compound & symmetry & method & n(0) & high-frequency dielectric constant & RI at 589 nm & double refraction at long wavelengths & Δn at 589 nm & Abbe number \\
\hline
Pr2H2I3Br & P3m1 & r2SCAN+rVV10 shifted to the HSE06 gap & 2.24 & 5.02 & 2.34 & 0.042 & 0.056 & 17 \\
TaAsPCl13 & Cmc21 & r2SCAN+rVV10 shifted to the HSE06 gap & 1.88 & 3.54 & 1.94 & 0.008 & 0.007 & 20 \\